Within r2SCAN+rVV10, KMgBO3 in P213 (temperature: 300) is found to have a highest principal lattice thermal conductivity (LTC) at 300 K from an r2SCAN phonon BTE calculation of 2.65 W m-1 K-1, a mean κ_lat at 300 K with no phonon–isotope scattering (r2SCAN phonon BTE) of 2.66 W m-1 K-1, a r2SCAN BTE 4ph share of heat-carrying phonon scattering at T = 300 K of 11.0 %, a cutoff MFP giving half of the total lattice thermal conductivity at 300 K by the BTE with the r2SCAN meta-GGA of 16.1 nm, a phononic thermal conductivity κ_ph parallel to the crystallographic a axis at 300 K from the BTE at the r2SCAN level of 2.65 W m-1 K-1 and a lattice thermal conductivity along the b axis at 300 K (BTE, r2SCAN) of 2.65 W m-1 K-1.